{"compound": "Ti5TeS3", "space_group": "Cm", "method": "r2SCAN", "mean radius of the first coordination shell around the titanium site [angstrom]": 2.656}
{"compound": "Ti2N2O", "space_group": "C2/m", "method": "r2SCAN", "mean radius of the first coordination shell around the titanium site [angstrom]": 2.105}